crystal; case; theory; remark; ⁷¹Ga quadrupolar coupling constant C_Q [MHz]
low-density amorphous InGaZnO4 (4.75 g/cm³); Ga atom (bonded to 4 O at 1.80 to 1.86 Å), defect-free, quenched sample 6; r2SCAN with semicore states; "such values missed their lab check; a learned potential made the glass"; 16.5
amorphous In-Ga oxide (In:Ga = 1:1); Ga atom (bonded to 4 O at 1.84 to 1.89 Å) (the lower in coupling of 2 such), defect-free, quenched sample 4; r2SCAN with semicore states; "such values missed their lab check; a learned potential made the glass"; -21.5